Simulation summary

[r²SCAN+rVV10] Bi₄AuRh (P4/mmm): principal plasma energy ratio ħω_p,mid/ħω_p,max = 1, solar absorptance of a flat surface = 35 %, daylight transmittance at a film thickness of 10 nm = 20 %, localized surface plasmon resonance quality factor −ε1/ε2 at 633 nm = 0.19, 633 nm reflectivity = 61 %, polarised reflectance contrast ΔR at 633 nm = 1 points
[r2SCAN] Ca3Ni4As4 (Immm): principal plasma energy ratio ħω_p,mid/ħω_p,max = 0.97, solar absorptance of a flat surface = 56 %, daylight transmittance at a film thickness of 10 nm = 42 %, localized surface plasmon resonance quality factor −ε1/ε2 at 633 nm = 0.00, 633 nm reflectivity = 40 %, polarised reflectance contrast ΔR at 633 nm = 15 points
[r2SCAN] Zr5C4 (R-3m): principal plasma energy ratio ħω_p,mid/ħω_p,max = 1, solar absorptance of a flat surface = 51 %, daylight transmittance at a film thickness of 10 nm = 32 %, localized surface plasmon resonance quality factor −ε1/ε2 at 633 nm = 0.00, 633 nm reflectivity = 47 %, polarised reflectance contrast ΔR at 633 nm = 10 points
[r2SCAN] Hf4PdCu (P4/mmm): principal plasma energy ratio ħω_p,mid/ħω_p,max = 1, solar absorptance of a flat surface = 42 %, daylight transmittance at a film thickness of 10 nm = 20 %, localized surface plasmon resonance quality factor −ε1/ε2 at 633 nm = 0.00, 633 nm reflectivity = 53 %, polarised reflectance contrast ΔR at 633 nm = 5 points
[r2SCAN] Co₆Si₂B (P6̄2m): principal plasma energy ratio ħω_p,mid/ħω_p,max = 0.25, solar absorptance of a flat surface = 45 %, daylight transmittance at a film thickness of 10 nm = 24 %, localized surface plasmon resonance quality factor −ε1/ε2 at 633 nm = 0.00, 633 nm reflectivity = 53 %, polarised reflectance contrast ΔR at 633 nm = 3 points
[r2SCAN] Y₂B₃C₂ (Cmmm): principal plasma energy ratio ħω_p,mid/ħω_p,max = 0.83, solar absorptance of a flat surface = 53 %, daylight transmittance at a film thickness of 10 nm = 52 %, localized surface plasmon resonance quality factor −ε1/ε2 at 633 nm = 0.00, 633 nm reflectivity = 37 %, polarised reflectance contrast ΔR at 633 nm = 19 points
[r2SCAN] PtPrSb (P6₃mc): principal plasma energy ratio ħω_p,mid/ħω_p,max = 1, solar absorptance of a flat surface = 51 %, daylight transmittance at a film thickness of 200 nm = 0.00 %, localized surface plasmon resonance quality factor −ε1/ε2 at 555 nm = 0.00, 555 nm reflectivity = 48 %, polarised reflectance contrast ΔR at 555 nm = 7 points
[r2SCAN] WBi₁₂O₂₀ (I23): principal plasma energy ratio ħω_p,mid/ħω_p,max = 1, solar absorptance of a flat surface = 81 %, daylight transmittance at a film thickness of 10 nm = 91 %, localized surface plasmon resonance quality factor −ε1/ε2 at 633 nm = 0.00, 633 nm reflectivity = 9 %, polarised reflectance contrast ΔR at 633 nm = 0 points
[r2SCAN] InMgLi₂ (Fm3̄m): principal plasma energy ratio ħω_p,mid/ħω_p,max = 1, localized surface plasmon resonance quality factor −ε1/ε2 at 350 nm = 1.58, 350 nm reflectivity = 72 %, polarised reflectance contrast ΔR at 350 nm = 0 points
[r2SCAN] GaAg₂Ca (Pnma): principal plasma energy ratio ħω_p,mid/ħω_p,max = 0.79, solar absorptance of a flat surface = 36 %, daylight transmittance at a film thickness of 200 nm = 0.00 %, localized surface plasmon resonance quality factor −ε1/ε2 at 555 nm = 0.45, 555 nm reflectivity = 62 %, polarised reflectance contrast ΔR at 555 nm = 11 points
[r2SCAN] SnNbHf₂ (Cmcm): principal plasma energy ratio ħω_p,mid/ħω_p,max = 0.99, solar absorptance of a flat surface = 46 %, daylight transmittance at a film thickness of 10 nm = 23 %, localized surface plasmon resonance quality factor −ε1/ε2 at 633 nm = 0.00, 633 nm reflectivity = 51 %, polarised reflectance contrast ΔR at 633 nm = 4 points
[r2SCAN] TaTiN (P3m1): principal plasma energy ratio ħω_p,mid/ħω_p,max = 0.82, solar absorptance of a flat surface = 45 %, daylight transmittance at a film thickness of 10 nm = 22 %, localized surface plasmon resonance quality factor −ε1/ε2 at 633 nm = 0.00, 633 nm reflectivity = 51 %, polarised reflectance contrast ΔR at 633 nm = 2 points
[r²SCAN+rVV10] Pd₃Ge₄ (R3̄m): principal plasma energy ratio ħω_p,mid/ħω_p,max = 1, solar absorptance of a flat surface = 32 %, daylight transmittance at a film thickness of 10 nm = 25 %, localized surface plasmon resonance quality factor −ε1/ε2 at 633 nm = 0.42, 633 nm reflectivity = 59 %, polarised reflectance contrast ΔR at 633 nm = 18 points
[r2SCAN] In₃Ir₂Y₃ (P6̄2m): principal plasma energy ratio ħω_p,mid/ħω_p,max = 0.72, solar absorptance of a flat surface = 36 %, daylight transmittance at a film thickness of 10 nm = 28 %, localized surface plasmon resonance quality factor −ε1/ε2 at 633 nm = 0.36, 633 nm reflectivity = 59 %, polarised reflectance contrast ΔR at 633 nm = 2 points
[r2SCAN] PtSr₂As₂ (C2/m): principal plasma energy ratio ħω_p,mid/ħω_p,max = 0.43, solar absorptance of a flat surface = 60 %, daylight transmittance at a film thickness of 200 nm = 0.00 %, localized surface plasmon resonance quality factor −ε1/ε2 at 555 nm = 0.00, 555 nm reflectivity = 34 %, polarised reflectance contrast ΔR at 555 nm = 23 points
[r²SCAN+D4] Sb₂S (P3̄m1) (remark: only rough, in a semimetal): principal plasma energy ratio ħω_p,mid/ħω_p,max = 1